DFT results

crystal & space group & system & theory & remark & result \\
\hline
ScZrRuCu & Imm2, #44 & - & HSE12s & - & calculated band gap 0.00 eV \\
3R-WS2 & R3m & +1.2% uniaxial strain along [1-100] & rev-vdW-DF2 & - & mean transverse strain -0.263 % \\
Mg2NiPd & Fm-3m & - & DFT-HSE06 & doubtful: a missing or small moment may come from starting with too little spin, or none & lowest optical phonon at the zone centre (negative if imaginary) 125.2 cm⁻¹ \\
Ca2Sn3O8 & C2/m & - & MACE-MPA-0 (machine-learned potential) & - & energy of formation -2.29 eV/atom \\
MgSnF$_{6}$ (magnesium hexafluorostannate) & Fm$\bar{3}$m, #225 & at 16 GPa & optB88-vdW & - & volume 13.7 Å³/atom \\
K$_{3}$La$_{3}$S$_{3}$Te$_{2}$Se & Cm, #8 & - & DFT-r2SCAN & - & volume 32.9 Å³/atom \\
NaAgCdGeO$_{4}$ & I$\bar{4}$, #82 & - & RPA@r2SCAN & - & energy of formation -1.43 eV/atom \\
scheelite-type LuVO4 & I41/a & at 10 GPa & SevenNet-l3i5 (machine-learned potential) & - & lowest optical phonon at the zone centre (negative if imaginary) 114.2 cm⁻¹ \\
In$_{2}$GeO & I$\bar{4}$2d, #122 & - & HISS & - & calculated band gap 0.00 eV \\
AlGeTe$_{3}$ & P$\bar{3}$1m, #162 & - & rev-vdW-DF2 & - & calculated band gap 0.83 eV \\
Hf$_{2}$B$_{3}$C & Imm2, #44 & on the lattice of Y2B3C & DFT-r2SCAN & - & density of states within about 0.2 eV of the Fermi level 0.341 states/eV per atom \\
ordered ZnGaSnSb$_{2.5}$P$_{0.5}$ & C2, #5 & - & PET-OMat-S (machine-learned potential) & without LO-TO splitting & top optical phonon 276 cm-1 \\
ordered In$_{0.6}$Ga$_{0.4}$As & R3m, #160 & +3% biaxial strain in the (0001) plane, other dimensions held & DFT (LDA) & doubtful: the gap is so narrow that the bands may be crossed or inverted & calculated band gap 0.04 eV \\
ordered InAs$_{0.25}$Sb$_{0.75}$ & Pmm2, #25 & +2% biaxial strain in the (001) plane, other dimensions held & DFT-HSE06 & - & energy relative to the unstrained cell 8.040 meV/atom; mean in-plane stress, positive in tension 1.711 GPa \\
PbTiO$_{3}$ (lead(II) titanate) & P2$_{1}$/m, #11 & -3% biaxial strain in the (100) plane & DFT-r2SCAN & - & energy relative to the unstrained cell 6.509 meV/atom; mean in-plane stress, positive in tension -2.211 GPa \\
Cs$_{3}$SO$_{4}$F & P$\bar{4}$3m, #215 & - & DFT-HSE06 & - & calculated band gap 6.12 eV \\